Computed values

P-3m1 HfS2 doped with 1.7×10^21 cm^-3 V on Hf sites (11.1% substitution), bulk layered crystal, periodic array of neutral dopants, at the undoped r2SCAN+rVV10 lattice, no spin-orbit coupling by HSE06 on r2SCAN+rVV10 geometries (remark: not checked against measurements) → mean energy of the second-lowest minority-spin V d level in the conduction band above the valence band edge 2.66 eV, second-lowest minority-spin V d conduction-band level, bottom above the VBM 2.63 eV, top of the second-lowest minority-channel V d-like state in the conduction band above the VB edge 2.75 eV, vanadium (V) d level filling, second-lowest minority-spin level in the conduction band 0.0 %, V-projected weight of the second-lowest minority-spin V d level in the conduction band 39 %